Compound & Space group & System & Functional & c-axis lattice parameter [Å] & Crystallographic density Dx [g/cc] & Mean nearest-neighbour distance [Å] & Smallest first-neighbour distance of titanium [Å] & Distance from titanium to the furthest atom in its first coordination sphere [Å] & out-of-plane strain normal to (10-10) [%] \\
\hline
Ti3Nb2Al3 & P63/mcm, No. 193 & -1.5% equibiaxial strain in (10-10) & DFT-PBEsol & 5.088 & 5.100 & 2.633 & 2.651 & 3.340 & 1.593 \\